Computed values

According to r2SCAN ΔSCF, a Se-for-O substitution in baddeleyite-type hafnium oxide (charge +2, on the O site with 3 Hf at 2.04 to 2.14 Å, atom: Se with 2 O at 1.92 to 2.34 Å and 8 Hf at 2.53 to 3.47 Å, part of the defect) (remark: such values missed their lab check, which had only other elements) has a Se 3d core-level shift with respect to Se_O in the 0 charge state of 2.61 eV, a Se 3d initial-state CLS vs. Se_O (q = 0) of 2.67 eV and a final-state contribution to the Se 3d core-level shift relative to Se on the O site in charge state 0 of -0.06 eV.
According to rev-vdW-DF2, CH3C(O)NCH adsorbed on Ni(111) (remark: this method missed its lab check) has a formation energy with CH4(g), NH3(g), H2O(g) and H2(g) as reference species of 3.36 eV.
At the ωB97M-V//ωB97X-D3(BJ) level, the gas-phase ion-pair formation e⁻ + AlMe(OEt) → Al(OEt)⁺ + CH3⁻ + e⁻ (remark: not checked against measurements) shows a thermodynamic threshold (T = 0 K) of 9.93 eV.
At the scalar-relativistic r2SCAN level, an isolated pair of neutral Se and Ba atoms (lowest electronic state found) shows a highest occupied orbital eigenvalue εH at 2.2 Å of -3.60 eV and a highest occupied orbital eigenvalue εH at 2.4 Å of -3.85 eV.
At the r2SCAN+rVV10 level, SiH2Cl2 adsorbed on pristine Ge(100) with tilted dimers in a p(2×2) arrangement (slab cell with a surface area of 1.28 nm²) shows a molecular E_ads, negative for exothermic adsorption of -0.51 eV.
According to vdW-DF2, EtI adsorbed on bare β-Mo2N(001) (molecular adsorbate, areal density 0.69 nm⁻²) (remark: the surface is metastable, as it has a lower form; at best metastable, as a reacted form is lower in r2SCAN+rVV10) has a shortest I-Mo bond length between adsorbate and surface of 2.92 Å.
According to DFT-LDA, wurtzite ZnO with Ca on 41.7% of the cation sites (stress-free, one quasi-random Zn28Ca20O48 cell) (remark: the same calculation in r2SCAN+rVV10 missed its lab check) has an optical dielectric constant normal to the c-axis of 4.09 and an ion-clamped dielectric constant parallel to c of 4.08.
At the r2SCAN meta-GGA level, an N dangling bond bonded to three Ga, close to the interface of SiO2 on polar Al0.25Ga0.75N faces (0.9 Å into the Al0.25Ga0.75N from interface 2, the N face, (000-1), of Al0.25Ga0.75N against SiO2, total charge 0, reaction: N• + H2 → N-H + H) (remark: one path at one site in one model; not checked against measurements) shows an EFS − EIS of -0.31 eV.
At the DFT (PBEsol) level, the band of the bend of SiH bonded to Ge and two Si (mixed with the bend of SiH bonded to three Si; the higher in wavenumber of 2 such; one mode per cell) at the reacting site after the step SiH2* → SiH* + H* (bridging neighbouring atoms of two dimers in one row (Si and Ge)) on otherwise clean Si(001)-2×1 (2.4 nm² cell) (remark: not checked against measurements; the product may have lower forms; rough, from few k-points) shows a per-cell infrared absorption intensity summed over x and y in the surface plane of 540 km/mol.
At the B2GP-PLYP-D3(BJ)//ωB97X-D3(BJ) level, the gas-phase ion-pair formation e⁻ + SnMe3(NH2) → SnMe3⁺ + NH2⁻ + e⁻ (remark: not checked against measurements) shows a thermodynamic threshold (T = 0 K) of 8.92 eV.
According to r2SCAN+rVV10, the removal of one surface atom as NiO(g) on NiAl(110) slab, initially bare, with O surface coverage of 8.7 atoms per square nanometre (A = 0.92 nm² per surface cell) (remark: not checked against measurements; a rebuilt layer, which a real surface needn't reach; an upper bound; r2SCAN+rVV10's magnetism here may be an artefact) has an E_rem, lowest value among the sites found, any ligands sourced from the surface of 7.73 eV.
At the DD-PBE0 on HSE06 geometries level, an Al-for-Si substitution adjacent to a F-for-O substitution in low quartz (silica) (charge -1, spin 1/2, about C1 symmetry, nucleus: Al with 3 O at 1.71 to 1.73 Å and 1 F at 1.76 Å, part of the defect, 2.97 Å from the atom with the most spin) (remark: this charge is never the stable one; the isotropic part lacks core polarization) shows an isotropic hyperfine parameter a for ²⁷Al of 3.35 MHz and a ²⁷Al dipolar hyperfine coupling b (A∥ = a_iso + 2b) of 2.43 MHz.
According to optB88-vdW//rev-vdW-DF2, the reaction Ru(cymene)(chd)* + O* → Ru(cyclo[C(CH(CH2)(CH3))CHCHC(CH3)CHCH])(chd)* + OH* on Ru(10-15) precovered with 5.9 O per nm² (1.69 nm² cell, chd: 1,3-cyclohexadiene, cymene: p-cymene) (remark: the same calculation in rev-vdW-DF2 missed its lab check on clean surfaces' barriers; the layer rearranges into a higher form than its reference, and a lower one may exist; the search may have missed a lower arrangement of the layer; the clean surface's cell may differ in width) has a transition-state energy relative to that on the clean surface, both referenced to the gas phase of 2.69 eV.
At the RPBE on r2SCAN geometries level, vacancy-assisted Co migration in titanium diboride (TiB2) (P6/mmm) (Ti-site substitutional–vacancy pair, vacancy also on the Ti site) (remark: the same calculation in r2SCAN missed its lab check; may not be converged with the cell's size) shows an extrinsic diffusion activation energy (fixed vacancy concentration) of 4.65 eV.
According to r2SCAN+rVV10, ZrCl4 on fluorinated α-Al2O3(0001) with 15.3 bridging F/nm² (molecular adsorbate, areal density 0.73 nm⁻²) has a d_min(Zr_ads···F_surf), nonbonded of 3.93 Å and a largest Zr-Cl bond length change upon adsorption of 0.001 Å.
At the r2SCAN meta-GGA level, NaPd3Si2 (Imm2) (geometry optimized at the r²SCAN level, axis convention c < a < b) shows an average carrier speed at the Fermi level of 5.72 ×10⁵ m/s.
According to transition-state theory on rev-vdW-DF2//r2SCAN+rVV10, the reaction Ru(tmm)(CO)3 → Ru(tmm)(CO)2* + CO* (Ru(tmm)(CO)3 = tricarbonyl(trimethylenemethane)ruthenium) at a full inhibitor layer of CF3COOH (bound by CF3COOH → C2O2F3* + ½ H2; 5.6 per nm²), less one molecule per cell, on TiN (100), bare (1.78 nm² supercell, gas pressure 10 Pa) (remark: not checked against measurements; from a constrained structure, not a true saddle; with estimated vibrations) has a base-10 logarithm of the reverse rate coefficient in s⁻¹ at 250 °C of 10.9.
At the detailed balance with unit sticking on RPBE//rev-vdW-DF2 level, BH2Br_ads on molybdenum (321) (remark: the same calculation in rev-vdW-DF2 missed its lab check on binding energies; some starts fell apart, so it may be short-lived) shows a log10 of the thermal desorption rate constant k_des in s⁻¹ at 200 °C of -4.1, a log10 of the thermal desorption rate constant k_des in s⁻¹ at 300 °C of -0.4 and a log10 of the thermal desorption rate constant k_des in s⁻¹ at 400 °C of 2.1.
According to transition-state theory with Eckart tunneling on ωB97M-V//ωB97X-D3(BJ), RuCl2(CO)3 + Si2H6 → Ru(SiH3)Cl(CO)3 + SiH3Cl (silylation, gas phase) (remark: not checked against measurements; overstated, as the saddle lies below the reactants) has a base-10 logarithm of the limiting high-pressure rate constant k∞ in cm³ molecule⁻¹ s⁻¹ at 100 °C of -11.3, a base-10 logarithm of the limiting high-pressure rate constant k∞ in cm³ molecule⁻¹ s⁻¹ at 200 °C of -12.2, a base-10 logarithm of the limiting high-pressure rate constant k∞ in cm³ molecule⁻¹ s⁻¹ at 300 °C of -12.8 and a base-10 logarithm of the limiting high-pressure rate constant k∞ in cm³ molecule⁻¹ s⁻¹ at 400 °C of -13.1.
At the r2SCAN meta-GGA level, V_O near the Al2O3/Si(001) interface (in a-Al2O3 at a distance of 5.4 Å from interface 1, where the upper Si(001) surface meets Al2O3, at a position bonded to 4 Al) (remark: one site in one model; shallow levels aren't counted; a lower structure may be missing) shows a charge state stable for all Fermi levels in the Si band gap of 2 e.
According to a collision-limit estimate on CCSD(T)//PBE0-D3(BJ), the gas-phase reaction Zr(NMe2)3(OtBu) → Zr(NMe2)3 + OtBu (remark: not checked against measurements) has an upper limit of log10 k∞ (k∞ in s⁻¹) at 200 °C of -36.0, an upper limit of log10 k∞ (k∞ in s⁻¹) at 300 °C of -26.3 and an upper limit of log10 k∞ (k∞ in s⁻¹) at 400 °C of -19.4.
According to HSE06 on r2SCAN geometries, a Zn atom (bonded to 5 O; 3.65 Å from the defect) at interstitial H (charge -1; as H on metal; nearest metals In at 1.8 Å, Zn at 1.8 Å, Ga at 2.8 Å, In at 2.9 Å and Zn at 3.0 Å) in amorphous indium gallium zinc oxide with an atomic ratio of In:Ga:Zn = 4:2:3 (remark: such values missed their lab check; a learned potential made the glass; usually not the lowest form at this charge) has an electric quadrupole interaction constant C_Q(⁶⁷Zn) of -24.5 MHz.
At the r2SCAN+rVV10 level, a neutral Si atom on Ga's site in adsorbate-free GaN(10-10) at an in-plane lattice strain of +3.0% (lateral cell area of 1.40 nm²) shows a mean Si–host bond length ⟨d⟩ at a site in the outermost atomic layer of 1.80 Å, an average bond distance ⟨r⟩ to the surrounding host atoms for Si in the second atomic plane of 1.79 Å, an average bond distance ⟨r⟩ to the surrounding host atoms for Si in the third atomic plane of 1.80 Å, a mean length of the Si atom's bonds to the host (in the fourth atomic layer) of 1.79 Å and a mean Si-host bond distance (Si in the 6th atomic layer) of 1.80 Å.
At the r2SCAN+rVV10 level, the reaction Al-N + HF → Al-F + H-N of one molecule with one Al-N bond in a-AlN (at one 2.04 Å bond picked for a low transition state, with the attacked Al bonded to 4 N, and the leaving N to 4 Al at angles of 87°, 114° and 116° to the bond, in the product) (remark: a learned potential made the glass; the molecule falls apart with no barrier) shows an attacked-Al Bader charge of 2.42 e, a leaving N Bader charge of -2.00 e, a Bader effective charge of the F atom originating from the molecule of -0.91 e and a transferred-H Bader charge of 0.35 e.